formula  symmetry  case  functional  remark  result  measured
ordered InP<sub>0.5</sub>As<sub>0.25</sub>Sb<sub>0.25</sub>  #160  -  r2SCAN+SOC  -  elastic tensor component C<sub>44</sub> 24.71 GPa; polycrystalline Poisson's ratio ν (Hill average) 0.289; empirically estimated Vickers hardness 4.227 GPa; longitudinal acoustic velocity (polycrystalline average) 4.262 km s⁻¹; transverse acoustic velocity v<sub>T</sub> in polycrystalline form 2.321 km s⁻¹; Debye temperature derived from elastic moduli 251.8 K  -
ordered CsCl<sub>0.5</sub>Br<sub>0.5</sub>  #123  -  SCAN  -  formation enthalpy -2.20 eV atom⁻¹  -
CoAg  Fdd2  -  SCAN  -  density of electronic states g(E) within roughly 0.4 eV on either side of the Fermi level 0.450 states/eV per atom; electron spin polarization in an energy window around E<sub>F</sub> -35.96 %; largest single-site spin moment (m<sub>max</sub>) 1.974 μ_B  -
CaP6  Pm-3m  -  PBEsol  -  mean atomic volume 25.8 A^3/atom  -
ordered Ca<sub>3</sub>AsCl<sub>1.5</sub>Br<sub>1.5</sub>  #47  -  PBEsol  -  mean atomic volume 27.6 A^3/atom  -
La<sub>5</sub>ScO<sub>9</sub>  #146  -  MACE-MPA-0 (machine-learned potential)  -  formation enthalpy -3.58 eV atom⁻¹  -
indium nitride  #216  -  HSE06  -  calculated bandgap energy 0.51 eV  band gap 0.61 eV (zincblende, direct)
ordered Cd<sub>0.5</sub>Zn<sub>0.5</sub>S  #115  -  PBEsol+D3(BJ)  -  mean atomic volume 21.1 A^3/atom  -
ordered SnCd<sub>0.5</sub>Hg<sub>0.5</sub>Te<sub>2</sub>  #8  -  PET-OMat-S (machine-learned potential)  -  formation enthalpy -0.23 eV atom⁻¹  -
neodymium oxychloride  #67  uniaxial strain ε = -2% along [100]  PBE  -  largest O–ligand distance in the first coordination shell 2.330 Å; average transverse strain 0.780 %  -
strontium cerate  #156  +0.8% equibiaxial strain in (0001)  PBE+D3  -  elastic strain energy 1.284 meV per atom; half-trace of the in-plane stress tensor (compression negative) 1.758 GPa  -
indium monosulfide  -  2D sheet, uniaxial strain of +3% parallel to the shortest primitive vector  PBEsol  without LO-TO splitting  highest optical phonon frequency at Γ 284 1/cm  -